Computed values

HISS run on MgZrCo2Ni2 [Imm2], 1 + 1 superlattice finished: theoretical electronic band gap = 0.0 eV
HSE06 run on Be8CoIrAl2 [P-4m2], 2 + 2 superlattice finished: theoretical electronic band gap = 0.7 eV
HSE06 run on rhombohedral V₂Ru₃Ir₃ [No. 166], 2 + 2 superlattice finished: theoretical electronic band gap = 0.0 eV
HSE06 run on rhombohedral AuSn₄Sb [No. 166] finished: theoretical electronic band gap = 0.0 eV
optB88-vdW run on tetragonal CaPd₂GeSi [No. 107] finished: theoretical electronic band gap = 0.0 eV
HSE06 run on HfLi2AgAuHg [Pm], 1 + 1 superlattice finished: theoretical electronic band gap = 0.0 eV
PBEsol run on orthorhombic MnVFeSi [No. 25], 2 + 2 superlattice (remark: doubtful) finished: theoretical electronic band gap = 0.0 eV
LC-ωPBE run on MgZnC2N4 [R-3m], 1 + 1 superlattice finished: theoretical electronic band gap = 9.6 eV